Calculated properties

Q: What does DFT-PBEsol give for orthorhombic perovskite KNbO3 (pressurized to 2.5 GPa)?
A: The me* is 0.45 m0.

Q: What does r2SCAN+rVV10 give for B4 V3 (Immm, no. 71) ([001] axis strained by +3%, remaining dimensions unchanged)?
A: The N(E) within ~0.2 eV of EF is 0.404 states/eV per atom.

Q: What does r2SCAN+D3(BJ) give for C26H12Br4GaS14 (P21/m, no. 11)?
A: The minimum first-shell coordination distance d_min of Br is 2.331 Å and the largest Br–ligand distance in the first coordination shell is 2.343 Å.

Task: estimate the PBEsol+DMFT result for Ga4 Sc1 V2 (I4/mmm, no. 139) (pressurized to 8 GPa).
Answer: largest lasting magnetic moment of any d shell in the paramagnetic regime 0.236 μ_B, max. instantaneous d moment 1.884 μ_B and m*/m_band 1.228

Task: estimate the PBEsol+SOC result for Ba1 Fe4 P4 Y1 (P4/mmm, no. 123) (pressurized to 3 GPa).
Answer: N(E) within ~0.2 eV of EF 0.622 states/eV per atom

Task: estimate the DFT-PBEsol result for Al4 Cr1 Fe5 (P4/mmm, no. 123).
Answer: E_f -0.29 eV atom⁻¹

Task: estimate the hybrid DFT (HSE06) result for K2AgAuS2 (P-6m2) (P-6m2 order with 50% unlike pairs).
Answer: calculated bandgap 0.54 eV

Task: estimate the GAM result for Zn4SbP3Cl4 (Cm) (remark: doubtful).
Answer: mean high-frequency relative permittivity 5.149 and direction-averaged n(0) 2.269

Task: estimate the hybrid DFT (HSE06) result for Fe4 O13 Sb5 (P-1, no. 2) (remark: not the ground state; doubtful: the result may owe much to the strain of another method's geometry).
Answer: calculated bandgap 0.92 eV

Task: estimate the HSEsol result for Ag1 Cd1 In1 Mg1 S4 (Cm, no. 8) (+3.6% shear, axes [001] and [010]).
Answer: calculated direct gap Eg,dir 1.423 eV and median optical transition energy 6.854 eV

Task: estimate the r2SCAN+rVV10 result for InAl4BAs6 (Cm).
Answer: onset energy of strong light absorption (abs. coeff. 10/μm) 2.541 eV, 589 nm reflectivity 31.80 %, index of refraction at 589 nm 3.577, imaginary refractive index (589 nm) 0.174, index of refraction at 193 nm 1.356 and imaginary refractive index (193 nm) 2.756

Task: estimate the BEEF-vdW result for Ge3 Pt4 V1 (I4/mmm, no. 139).
Answer: E_f -0.18 eV atom⁻¹